## transition state in the aqueous oxidation of the Ge-Sn bond of GeH2(OH)-SnH3 (a cluster model of GeSn) by peracetic acid, 3 further explicit waters, etchant at 1 mol/L, one-step oxidation; at this point: Ge-O forms, Sn-O forms, Ge-Sn breaks, O-O breaks and H transfer
B3LYP-D4/C-PCM results
Ge-Sn distance (bond to the leaving group): 2.701 Å
magnitude of the imaginary frequency: 401 cm-1
Ge-O distance (forming bond): 2.139 Å
angle between the forming bond and the bond to the leaving group: 61 degrees